First-principles data

Compound  Space group  System  Theory  Remark  Result
orthorhombic HgCd$_2$S$_2$Te  Imm2, orthorhombic  -  DFT-HSE06  -  calculated E$_{gap}$ 0.9 eV
C6H4BBrO2  C2/c  -1.5% biaxial strain in the (001) plane  DD-r2SCANH  -  calculated E$_{gap}$ 6.4 eV
cubic Rh$_7$W  Fm$\bar{3}$m, cubic  -  DFT-r2SCAN  -  calculated E$_{gap}$ 0.0 eV
monoclinic MnSr$_2$O$_3$  C2/c, monoclinic  -  rigid-ion Morse (force field)  not the ground state  G$_{VRH}$ 24.30 GPa; Hill Young's modulus E$_H$ 64.60 GPa; Voigt-Reuss-Hill Poisson ratio ν$_{VRH}$ 0.329; aggregate compressional wave velocity V$_P$ 4.457 km s⁻¹; speed of sound (shear waves, polycrystal) 2.249 km s⁻¹; Debye temperature (elastic) 297.8 K
hexagonal Ru$_3$Ge  P6$_3$/mmc, hexagonal  -  DFT-HSE06  -  minimum optical phonon frequency ω$_{min}$ at the Γ point (imaginary modes negative) -125.8 cm-1
hexagonal Ni$_2$MgTe$_3$  P6$_3$22, hexagonal  (0001) plane strained biaxially by +0.8%  HISS  -  calculated E$_{gap}$ 0.0 eV
tetragonal IrFe$_5$  P4/mmm, tetragonal  -  SCAN  -  net magnetic moment μ 2.3 μB per atom
Au4AgIn  Cmmm  -  DFT-HSE06  -  formation energy per atom -0.1 eV atom⁻¹